Calculated properties

* TeOF2 (P21): r²SCAN+rVV10 self-trapped hole level depth 3.05 eV, self-trapping energy for holes 1.34 eV, self-trapped hole (STH) migration energy 0.796 eV